Calculated properties

Crystal	Symmetry	Theory	Calculated exciton binding energy E_b accounted for in the optical band gap [eV]
Rb₂AgInBr₆	I4/m	the Wannier-Mott model (on r2SCAN's masses and permittivity)	0.20